Simulation summary

MoAl5 (C2/c), Ag substituting for Al (next to 10 Al and 2 Mo), 1 in 30 by r2SCAN => substitutional energy 0.46 eV
lead tin sulfide Pb3Sn2S5 (C2/m, monoclinic) by PET-OMat-S (machine-learned potential) => cell volume per atom 26.2 Å³ per atom
Rh-Ag compound RhAg8 (I4/mmm, tetragonal) by v2-sregTM => DOS within ~0.4 eV of EF 0.439 states/eV per atom
GaAl2PSb2 (P3m1, trigonal), In incorporated on the Al sublattice (next to 4 Sb), 1 in 18 by r2SCAN => computed E_gap (HOMO-LUMO) 0.000 eV
Rh-Al compound RhAl2 (P-62m, hexagonal), Pd incorporated on the Rh sublattice (site 1 of 2), 16.7% Pd by PBEsol+DMFT => largest local d moment surviving at long times in the paramagnet 0.049 Bohr magnetons, largest instantaneous d-shell moment m_inst 1.123 Bohr magnetons
indium telluride In2Te, (110) film, about 12 Å thick, with Au for the outermost In by HISS => computed energy band gap 0.00 eV
barium gold germanide BaAu3Ge (I4mm, tetragonal), (100) surface, 11.9 Å film by v2-sregTM => DOS within ~0.2 eV of EF 0.422 states/eV per atom
(001) Ti6C2O surface (P4_2/mnm, tetragonal), 13.7 Å film by MACE-MPA-0 (machine-learned potential) => surface formation energy 2.83 J m-2